indium at the asymmetric Σ9 (111)/(-1-15)[1-10] tilt boundary in face-centered cubic copper, one solute per 1.00 nm² of GB, occupying the most loosely packed Cu site
functional: r²SCAN
remark: this method missed its lab check
E_seg relative to a substitutional site in bulk Cu (negative if bound): -0.65 eV